Simulation summary

r2SCAN meta-GGA predicts that SiOF$_{2}$ in Ama2, no. 40 has a bulk elastic modulus of 21 GPa.

r2SCAN meta-GGA predicts that technetium iron boride (TcFe$_{2}$B) in I$\bar{4}$, no. 82 has a bulk elastic modulus of 216 GPa.

r2SCAN meta-GGA predicts that intermetallic U$_{2}$IrZn$_{3}$ in P6$_{3}$/mmc, no. 194 has a bulk elastic modulus of 114 GPa.

r2SCAN meta-GGA predicts that titanium vanadium gallium antimonide (TiV$_{5}$GaSb) in Pmm2, no. 25 has a bulk elastic modulus of 120 GPa.

r2SCAN meta-GGA gives intermetallic Mn$_{4}$OsIr$_{2}$Ga in P4/mmm, no. 123 a bulk elastic modulus of 185 GPa.

r2SCAN meta-GGA predicts that rubidium barium mercury antimonide (RbBaHgSb) in P4/nmm, no. 129 has a bulk elastic modulus of 18 GPa.

r2SCAN meta-GGA gives zirconium tungsten carbide (ZrWC$_{2}$) in P4/mmm, no. 123 a bulk elastic modulus of 300 GPa.

r2SCAN meta-GGA predicts that nickel boride (Ni$_{3}$B$_{2}$) in P4/mbm, no. 127 has a bulk elastic modulus of 279 GPa.

r2SCAN meta-GGA gives L12 Fe$_{3}$Ge a bulk elastic modulus of 167 GPa.

r2SCAN+U gives copper osmium tantalum oxide (Cu$_{2}$OsTaO$_{6}$) in R$\bar{3}$, no. 148 a bulk elastic modulus of 234 GPa.

r2SCAN meta-GGA predicts that CaSiO$_{3}$ (calcium metasilicate) in R$\bar{3}$, no. 148 has a bulk elastic modulus of 178 GPa. As measured, CaSiO3 (perovskite, Pm-3m) has a bulk modulus of 246 GPa (298 K, extrapolated to zero pressure (unquenchable phase), K0' fixed at 4, XRD compression).

r2SCAN+U gives Fe$_{3}$NiO$_{5}$F in C2, no. 5 a bulk elastic modulus of 194 GPa.

r2SCAN+rVV10 gives Tl2SiTeO6 in P-31c a bulk elastic modulus of 43 GPa.

r2SCAN meta-GGA predicts that intermetallic LiFe$_{2}$Pd$_{3}$Al$_{6}$ in C2/m, no. 12 has a bulk elastic modulus of 132 GPa.

r2SCAN+rVV10 predicts that cesium bismuth iron oxide (CsBi$_{5}$Fe$_{6}$O$_{17}$) in C2, no. 5 has a bulk elastic modulus of 44 GPa.

r2SCAN meta-GGA predicts that Li$_{3}$NbO$_{4}$ (lithium orthoniobate) in C2/m, no. 12 has a bulk elastic modulus of 96 GPa.